formula	space group	observed	functional	modulus of elasticity in shear [GPa]	modulus of elasticity in tension [GPa]	Poisson coefficient	crystal density [g/cm³]	bulk modulus B [GPa]	universal anisotropy index A^U
Ag5RbSe3	P4/nbm, tetragonal	-	DFT (r2SCAN)	11.5	31.3	0.37	6.94	38.7	0.81
VBr3 (vanadium(III) bromide)	P-1, triclinic	VBr3 (BiI3 type, R-3): density = 4.2 g/cm³ (298 K, pycnometer)	r²SCAN+U+rVV10	11.6	28.8	0.24	4.39	17.1	2.1
Bi5Sn2Sr4	P2/m, monoclinic	-	r²SCAN+rVV10	15.9	42.1	0.32	7.18	37.6	0.61
CaMg2Au2Al2	R-3m	-	DFT (r2SCAN)	37.1	93.2	0.26	6.16	56.1	0.99